Computed values

According to r²SCAN, monoclinic SrYF$_{5}$ [C2/c] has an electron mass (at 2° from the normal to the bc plane) of 1.0 m_e, an electron mass (along b) of 1.1 m_e and an electron mass (at 2° from c) of 2.1 m_e.
According to r²SCAN, triclinic Li$_{7}$OsO$_{6}$ [P1] has an electron mass (at 3° from c) of 3.0 m_e and an electron mass (at 2° from b) of 6.1 m_e.